Simulation summary

r2SCAN molecular dynamics run on Ge(100)-(2×1), with one SH and one H on each dimer, and every SH on the same side of the row, recoil ejection of Ge(SH) from the surface, kick along the outward normal to the group Ge(SH) as a whole, which has 3 Ge-Ge bonds to the surface and whose Ge lies 2.38 Å below the highest atom, 1.28 nm² cell at 0 K, one trajectory after a recoil of 6.926 eV finished: kinetic energy of the Ge(SH) along the normal (at 16.19 fs) = 6.01 eV, kinetic energy of the Ge(SH) along the normal (at 31.59 fs) = 4.45 eV, kinetic energy of the Ge(SH) along the normal (at 51.39 fs) = 2.93 eV, kinetic energy of the Ge(SH) along the normal (at 73.39 fs) = 2.07 eV, kinetic energy of the Ge(SH) along the normal (at 101.99 fs) = 1.52 eV, kinetic energy of the Ge(SH) along the normal (at 134.12 fs) = 1.10 eV